Computed values

| crystal | space group | case | method | remark | result |
|---|---|---|---|---|---|
| BN | F-43m | nitrogen recoil atom, bonded to 4 B, 184-atom cell at 0 K, kicked about 3° off [110], 33° from pointing at a bonded neighbour, on a line that passes 0.1 Å from the N atom 2.5 Å ahead | r2SCAN molecular dynamics | not checked against measurements | displacement threshold energy Ed for creating a stable defect of any kind 28.4 eV; Ed (Frenkel defect, not necessarily of the primary knock-on atom) 28.4 eV |
| AlAs | F-43m | recoiling As atom, bonded to 4 Al, 144-atom cell at 0 K, kicked about 3° off [100], 52° from pointing at a bonded neighbour, on a line that passes 1.9 Å from the Al atom 4.3 Å ahead | r2SCAN molecular dynamics | not checked against measurements; an atom ends near the limit at which its site counts as vacant | Ed (Frenkel defect, not necessarily of the primary knock-on atom) 13.7 eV |